* tetragonal AlPd₆Y [No. 123], neutral Y-site vacancy, 32-atom cell, from the pure elements: DFT-PBEsol formation enthalpy 5.5 eV
* rhombohedral Y₈As₃PS₄ [No. 166], neutral S-site vacancy (site 2 of 2), 32-atom cell: DFT-HSE06 average DOS within approximately ±0.4 eV of the Fermi level 0.294 states/eV per atom
* monoclinic ScY₂H₃I₆ [No. 8]: DFT-r2SCAN (remark: doubtful: it includes the strain energy of another functional's geometry) formation energy -1.4 eV per atom
* tetragonal Zn₄PdCa₂Si₃ [No. 115], Na atom occupying a Ca lattice site, 1 in 8: DFT-r2SCAN average DOS within approximately ±0.4 eV of the Fermi level 0.306 states/eV per atom
* orthorhombic PtMoTi₃ (010) [No. 63], 7.9 Å film: DFT-HSE06 WF 4.0 eV
* tetragonal YLiS₂ [No. 141]: DD-r2SCANH computed largest Eg near the Fermi energy 3.534 eV, computed gap between the highest occupied and lowest unoccupied levels 3.534 eV
* monoclinic In₅Cl₃I₂ (100) [No. 12], 19.0 Å film: DFT-HSE06 computed E_gap 2.3 eV
* rhombohedral MnHgO₃ [No. 148], neutral Hg antisite on the Mn site, 40-atom cell, from the pure elements: r2SCAN+rVV10 formation enthalpy 7.5 eV
* monoclinic NiMgSi₃ [No. 12], Cu atom occupying a Ni lattice site, 1 in 10: DFT (LDA) average DOS within approximately ±0.4 eV of the Fermi level 0.251 states/eV per atom
* tetragonal Ru₃WTi₄ [No. 123], Zr atom occupying a Ti lattice site (8-fold site), 1 in 16: PET-OMat-S (machine-learned potential) ΔE_sub 0.5 eV
* rhombohedral RhMgF₆ [No. 148], Bi atom occupying a Rh lattice site, 1 in 4: DFT-r2SCAN (remark: doubtful) net spin magnetic moment per cell 2 Bohr magnetons
* MoSSe [Pmmn], sheet, 2 layers: rVV10 cleavage energy Ecl 0.5 J m-2
* trigonal SnPt₃Sc₂ (101̄0) [No. 164], 4.0 Å film: DFT-r2SCAN (remark: doubtful) average DOS within approximately ±0.2 eV of the Fermi level 0.535 states/eV per atom
* hexagonal Co₅Ir (101̄0) [No. 189], 15.1 Å film: DFT-r2SCAN surface energy 2.3 J m-2
* trigonal In₆Ni₃Pd [No. 156]: DFT-r2SCAN average DOS within approximately ±0.2 eV of the Fermi level 0.314 states/eV per atom
* rhombohedral HgSnSe₂ [No. 160], neutral Se-site vacancy (next to 3 Hg), 28-atom cell: RS-DDH computed largest Eg near the Fermi energy 0.463 eV, computed gap between the highest occupied and lowest unoccupied levels 0.463 eV
* orthorhombic AlCuNi (001) [No. 63], 5.7 Å film: DFT-HSE06 computed E_gap 0.0 eV
* orthorhombic Mo₂W₃Nb (010) [No. 74], 9.5 Å film: DFT-r2SCAN mean distance to the closest neighbouring atom 2.596 Å, height difference between the highest and lowest nuclei in the film 7.798 Å, shortest interatomic contact 2.501 Å
* tetragonal Fe₂Na₂OSe₂ (100) [No. 139], 4.0 Å film: DFT-PBEsol mean distance to the closest neighbouring atom 2.306 Å, height difference between the highest and lowest nuclei in the film 2.420 Å, shortest interatomic contact 1.999 Å
* TaMn2S6 [C2/m], sheet, 1 layer: PBEsol+DMFT maximum dynamically screened moment of a d shell in the paramagnetic state 2.708 Bohr magnetons, max. d-shell μ_inst 3.027 Bohr magnetons
* tetragonal Pt₃ZrMg₂ [No. 123], Sc atom occupying a Zr lattice site, 1 in 4: LAK (remark: doubtful: it includes the strain energy of another functional's geometry) ΔE_sub -0.5 eV
* trigonal Sn₃NiPd₂La₃ [No. 157], Sb atom occupying a Sn lattice site, 1 in 9: HISS average DOS within approximately ±0.4 eV of the Fermi level 0.317 states/eV per atom
* trigonal RhLiSe₂ [No. 164]: N12 lowest q = 0 optical phonon frequency ν_opt (minus sign if imaginary) 180.7 1/cm
* Al₂GaPdLa, (100)-oriented film, about 9 Å thick ({100} on the underlying tetragonal axes): BEEF-vdW average DOS within approximately ±0.2 eV of the Fermi level 0.670 states/eV per atom